DFT (r2SCAN) run on Sc6NiRu2Ir3 (C2/m) finished: density ρ = 9.398 g/cm^3, average nearest-neighbor distance ⟨dNN⟩ = 2.760 Å, cell parameter a = 9.022 Å, lattice parameter b = 6.418 Å, cell parameter along the c axis = 7.128 Å, lattice angle β of the conventional cell = 108.6 °
DFT (r2SCAN) run on rhombohedral AgPbSeI (R3m) finished: density ρ = 7.351 g/cm^3, average nearest-neighbor distance ⟨dNN⟩ = 2.959 Å, cell parameter a = 4.351 Å, cell parameter along the c axis = 21.53 Å, mean bond length between the Ag site and its 6 nearest neighbours = 2.999 Å
r2SCAN+D3(BJ) run on orthorhombic Lu₂Sc₂S₄BrCl₃ (Fmm2) finished: density ρ = 4.209 g/cm^3, average nearest-neighbor distance ⟨dNN⟩ = 2.577 Å, cell parameter a = 7.562 Å, lattice parameter b = 10.35 Å, cell parameter along the c axis = 15.21 Å, average nearest-neighbor distance around Br (CN = 2) = 2.724 Å
DFT (r2SCAN) run on Pt (Fm-3m) finished: density ρ = 21.19 g/cm^3, average nearest-neighbor distance ⟨dNN⟩ = 2.786 Å, cell parameter a = 3.940 Å, average nearest-neighbor distance around Pt (CN = 12) = 2.786 Å [experiment: density = 21.4 g/cm³ (at STP), a = 3.924 Å (fcc)]
DFT (r2SCAN) run on Cs2SeF2Br3Cl (Fmm2) finished: density ρ = 3.773 g/cm^3, average nearest-neighbor distance ⟨dNN⟩ = 2.595 Å, cell parameter a = 10.33 Å, lattice parameter b = 10.50 Å, cell parameter along the c axis = 10.69 Å, average Cl nearest-neighbor distance = 2.444 Å
DFT (r2SCAN) run on tetragonal YCuTl₅ (P4/mmm) finished: density ρ = 11.04 g/cm^3, average nearest-neighbor distance ⟨dNN⟩ = 2.986 Å, cell parameter a = 4.783 Å, cell parameter along the c axis = 7.723 Å, average distance from the Tl site to its first coordination shell = 3.262 Å
DFT (r2SCAN) run on orthorhombic ZrInSb₂ (Amm2) finished: density ρ = 7.426 g/cm^3, average nearest-neighbor distance ⟨dNN⟩ = 2.919 Å, cell parameter a = 4.322 Å, lattice parameter b = 4.030 Å, cell parameter along the c axis = 11.55 Å, mean bond length between the In site and its 7 nearest neighbours = 2.973 Å
DFT (r2SCAN) run on tetragonal Cu₃AuAl₄ (P4/mmm) finished: density ρ = 7.476 g/cm^3, average nearest-neighbor distance ⟨dNN⟩ = 2.595 Å, cell parameter a = 2.915 Å, cell parameter along the c axis = 12.95 Å, mean bond length between the Cu site and its 8 nearest neighbours = 2.570 Å
DFT (r2SCAN) run on orthorhombic indium tantalate (InTaO₄) (Cmmm) finished: density ρ = 8.059 g/cm^3, average nearest-neighbor distance ⟨dNN⟩ = 2.004 Å, cell parameter a = 6.754 Å, lattice parameter b = 6.981 Å, cell parameter along the c axis = 3.144 Å, mean bond length between the In site and its 6 nearest neighbours = 2.154 Å
DFT (r2SCAN) run on Sc2CoAg (P4/mmm) finished: density ρ = 5.992 g/cm^3, average nearest-neighbor distance ⟨dNN⟩ = 2.795 Å, cell parameter a = 3.222 Å, cell parameter along the c axis = 6.854 Å, mean bond length between the Co site and its 8 nearest neighbours = 2.735 Å
rVV10 run on trigonal W₄STe₇ (P3m1) finished: density ρ = 9.020 g/cm^3, average nearest-neighbor distance ⟨dNN⟩ = 2.718 Å, cell parameter a = 3.544 Å, cell parameter along the c axis = 28.10 Å, mean bond length between the W site and its 6 nearest neighbours = 2.730 Å
DFT-PBEsol run on Nb2N (P63/mmc) finished: density ρ = 8.324 g/cm^3, average nearest-neighbor distance ⟨dNN⟩ = 2.209 Å, cell parameter a = 2.925 Å, cell parameter along the c axis = 10.76 Å, mean bond length between the Nb site and its 3 nearest neighbours = 2.209 Å [experiment: Nb2N (hexagonal close-packed, P63/mmc): density = 8.08 g/cm³ (pycnometry)]